Q: What does r2SCAN+rVV10//rev-vdW-DF2 give for Co(iPr-dad) adsorbed on Co/Si-terminated CoSi(100) (iPr-dad: 1,4-diisopropyl-1,4-diazabutadiene) (remark: the same calculation in rev-vdW-DF2 missed its lab check; the energy of spin polarization is rev-vdW-DF2's; the slab's lower magnetic state isn't used)?
A: The formation energy relative to Co(s), CH4(g), NH3(g) and H2(g) is 6.92 eV.